Simulation summary

Calculations on the gallium-hydrogen pair (Ga_Sn–H_i) in tetragonal rutile tin(IV) oxide (charge 0, Cs symmetry, local vibrational mode: the highest of 4, mainly a stretch of O-H) with r²SCAN (remark: the neighbours' giving way would lower it by roughly 2%) yield an anharmonic fundamental frequency in the independent-mode approximation of 3233 1/cm, a ν_anh(0→2) of 6224 1/cm, an anharmonic fundamental ν_01 after H → D isotopic substitution of 2399 1/cm, an anharmonic isotopic frequency ratio ν_H/ν_D of 1.348 and a relative anharmonic shift from the harmonic wavenumber of -6.3 %.
Calculations on the tungsten-hydrogen pair (W_Hf–H_i) in baddeleyite-type hafnium(IV) oxide (charge 0, C1 symmetry, local vibrational mode: the highest of 3, mainly a stretch of W-H) with r²SCAN yield an anharmonic fundamental frequency in the independent-mode approximation of 2098 1/cm, a ν_anh(0→2) of 4140 1/cm, an anharmonic fundamental ν_01 after H → D isotopic substitution of 1501 1/cm, an anharmonic isotopic frequency ratio ν_H/ν_D of 1.398 and a relative anharmonic shift from the harmonic wavenumber of -2.7 %.
Calculations on the rhenium-hydrogen pair (Re_Mo–H_i) in 2H-moly disulfide (2H polytype, at the measured lattice, charge 0, Cs symmetry, local vibrational mode: the highest of 3, mainly a stretch of S-H) with r²SCAN (remark: the neighbours' giving way would lower it by roughly 1%) yield an anharmonic fundamental frequency in the independent-mode approximation of 2008 1/cm, a ν_anh(0→2) of 3846 1/cm, an anharmonic fundamental ν_01 after H → D isotopic substitution of 1473 1/cm, an anharmonic isotopic frequency ratio ν_H/ν_D of 1.363 and a relative anharmonic shift from the harmonic wavenumber of -7.8 %.